- monoclinic Ga$_{2}$AlB$_{2}$As$_{5}$ [Cm, No. 8], +0.5% biaxial strain in the (010) plane: AK13 (remark: doubtful) electron effective mass m* 0.28 m_0
- cubic PoSe$_{3}$ [Im$\bar{3}$m, No. 229], +0.75% biaxial strain in the (001) plane: DFT-PBEsol volume 25.4 Å^3/atom
- Nb2MoNi [Fm-3m]: SOGGA11 elastic constant C$_{44}$ 56.73 GPa, Hill-averaged Poisson ratio 0.377, longitudinal sound velocity v$_{l}$ (polycrystalline) 5.244 km s⁻¹, transverse acoustic velocity v$_{T}$ in polycrystalline form 2.333 km s⁻¹, Debye temperature Θ$_{D}$ from the average sound velocity 312.5 K
- monoclinic Ti$_{3}$Nb$_{2}$Mo$_{2}$ [C2/m, No. 12]: DFT (r2SCAN) volume 16.7 Å^3/atom
- orthorhombic Ag$_{5}$PO$_{4}$F$_{2}$ [Amm2, No. 38], +3% uniaxial strain along [100], other dimensions held: SOGGA strain-induced change in total energy 4.457 meV atom⁻¹, uniaxial stress (tension positive) 3.888 GPa
- ScInN2 [P3m1], -1.2% uniaxial strain along [0001]: WC electron effective mass m* 0.19 m_0
- Mg4PtPdGe2 [P-6m2]: LAK near-Fermi-level density of states (DOS, window half-width ≈ 0.2 eV) 0.217 states/eV per atom
- WMoAs2Br2 [P3m1], -2% biaxial strain in the (0001) plane: GW (G₀W₀@PBEsol) calculated E$_{g}$ (direct) 1.259 eV
- trigonal HfWSi$_{2}$C$_{4}$ [P3m1, No. 156], P3m1 order with 20% unlike pairs: DFT-PBEsol near-Fermi-level density of states (DOS, window half-width ≈ 0.4 eV) 0.361 states/eV per atom
- C24H16F4I2N2 [P-1]: rVV10 maximum distance from C to its first-shell neighbors 1.510 angstrom
- tetragonal ordered Sr$_{2}$Zn$_{0.5}$Cd$_{0.5}$ [P4/nmm, No. 129]: PET-MAD-S 1.6 (machine-learned potential) (remark: without LO-TO splitting) maximum zone-center phonon frequency (no LO-TO splitting) 112 cm⁻¹
- pyrochlore lanthanum zirconium oxide, +2.4% biaxial strain in the (111) plane: DFT-PBEsol (remark: doubtful) harmonic mean of the directional hole effective masses 0.841 m_0
- tetragonal germanium disulphide [P4$_{2}$/nmc, No. 137], at 1 GPa: mTASK harmonic mean of the directional hole effective masses 1.151 m_0
- orthorhombic VCrB$_{2}$ [Amm2, No. 38], +0.75% biaxial strain in the (001) plane: DFT-PBEsol near-Fermi-level density of states (DOS, window half-width ≈ 0.2 eV) 0.567 states/eV per atom, ⟨v$_{F}$⟩ 3.451 10⁵ m/s, strain-induced change in total energy 1.992 meV atom⁻¹, average in-plane stress (σ$_{xx}$ + σ$_{yy}$)/2 (tensile > 0) 4.929 GPa
- orthorhombic CoNiAl$_{2}$ [Amm2, No. 38]: PET-OMat-S (machine-learned potential) volume 12.4 Å^3/atom
- YbPd3B2 [P6/mmm]: TPSS (remark: 4f levels left out) calculated E$_{g}$ 0.00 eV
- monoclinic ordered Ge$_{6.5}$Si$_{0.5}$C [Cm, No. 8]: DFT (r2SCAN) volume 19.6 Å^3/atom
- orthorhombic TaRhCoPt [Pmmm, No. 47], +0.5% uniaxial strain along [001]: DFT-PBEsol a 3.730 angstrom, unit-cell edge length b 3.817 angstrom, length of lattice vector c 3.883 angstrom, ρ$_{calc}$ 16.16 g/cm^3, mean distance to the closest neighbouring atom 2.668 angstrom, shortest center-to-vertex distance in the Ta coordination polyhedron 2.668 angstrom
- tetragonal strontium hafnium oxide, +1.5% uniaxial strain along [110], other dimensions held: DFT-PBEsol (remark: doubtful: two programs disagree under PBEsol) harmonic mean of the directional hole effective masses 2.359 m_0
- monoclinic ordered Sn$_{0.5}$Ge$_{0.5}$Pb$_{2}$ [Cm, No. 8]: hybrid DFT (HSE06) calculated E$_{g}$ 0.00 eV
- tetragonal carbon diselenide [P4$_{2}$/mnm, No. 136], at 4 GPa: HSE06+D3 relative volume change -34.08 %
- tetragonal Au$_{2}$AgIn [I4/mmm, No. 139]: hybrid DFT (HSE06) elastic constant C$_{13}$ 108.1 GPa, elastic constant C$_{33}$ 116.7 GPa, elastic constant C$_{44}$ 44.64 GPa, Hill-averaged Poisson ratio 0.422, longitudinal sound velocity v$_{l}$ (polycrystalline) 3.077 km s⁻¹, transverse acoustic velocity v$_{T}$ in polycrystalline form 1.133 km s⁻¹
- orthorhombic Hf$_{2}$ZrCrN$_{4}$ [Pmmm, No. 47]: DFT (r2SCAN) magnetization M 0.36 Bohr magnetons per atom
- monoclinic C$_{4}$H$_{12}$CuN$_{2}$O$_{4}$ [P2$_{1}$/c, No. 14], at 1 GPa: HSE06+D3 (remark: doubtful: two programs disagree under rVV10) harmonic mean of the directional hole effective masses 4.225 m_0